Simulation summary

crystal & system & functional & remark & change in the electrostatic potential step (top vacuum minus bottom vacuum) [mV] & 2D switchable OOP polarization (half the absolute change in dipole moment per area) [pC/m] \\
\hline
a bilayer of α-In2Se3-type Al2Se3 (fourfold side down) sliding from AbBcA BcCaB to AbBcA CaAbC stacking & sites lettered from the bottom, anions in capitals & rev-vdW-DF2 & not checked against measurements; rough, as the gap is nearly or fully closed & 4.0 & 0.018 \\
bilayer of boron phosphide on MoSSe (S-Mo-Se from the bottom) sliding from AbA Bc to AbA Ca stacking & bottom-up stacking notation, uppercase anions, strained into a commensurate 1×1 cell & optB86b-vdW & not checked against measurements; only one of the two stackings is stable, so it can't switch & 19.8 & 0.087 \\